First-principles data

beta-silicon nitride, N vacancy, charge 0, spin 1/2, on the N site with 3 Si at a mean 1.73 Å, about Cs symmetry, nucleus: N with 3 Si at 1.73 to 1.76 Å, 4.25 Å from the atom with the most spin, mean of 2 alike
functional: hybrid DFT (HSE06)
principal component of A(¹⁴N) with the smallest absolute value: 6.18 MHz
nitrogen-14 hyperfine interaction tensor eigenvalue with the middle absolute value: 6.21 MHz
largest-magnitude principal value of the ¹⁴N hyperfine tensor: 9.23 MHz
core spin-polarisation contribution to the ¹⁴N Fermi contact term: -0.79 MHz